Calculated properties

crystal; symmetry; system; theory; remark; energy of formation [eV/atom]
NbHg2F6; P-31m; -; SevenNet-0 (machine-learned potential); -; -2.3
Y3LaSi4; Cm; -; rev-vdW-DF2; doubtful: it includes the strain energy of another functional's geometry; -0.8
ZrVCN; R-3m; -; DFT-r2SCAN; -; -1.1
Ru2Si; Pnma; -; DFT-r2SCAN; -; -0.4
GaPdMg; I4mm; -; rev-vdW-DF2; doubtful: it includes the strain energy of another functional's geometry; -0.6
Pd6Sb2P; P-62m; -; PET-MAD-S 1.6 (machine-learned potential); -; -0.4
In5NP3As; Cm; -; DFT-PBEsol; -; -0.1
MgYPd; P-62m; -; DFT-HSE06; doubtful: it includes the strain energy of another functional's geometry; -0.8
Li3Ag2Cu; Amm2; -; DFT-PBEsol; -; -0.1
AgAuGe4P4; P2/c; -; DFT-HSE06; doubtful: it includes the strain energy of another functional's geometry; 0.2
Sb2S2Te; R3m; sheet, 1 layer; PBEsol+D3(BJ)-ATM; -; -0.2
Ga3RhY3Si2; P-62m; -; DFT-PBEsol; -; -0.9
PbZrO3 (lead zirconium oxide); Pbam; -; N12; doubtful: it includes the strain energy of another functional's geometry; -2.5
Zn6CaSr5; Cmmm; -; PET-MAD-S 1.6 (machine-learned potential); -; -0.2
CdMg2Se3; Cc; -; SevenNet-l3i5 (machine-learned potential); -; -1.0
Co3Mn2Ge; P-3m1; -; DFT-PBEsol; -; -0.2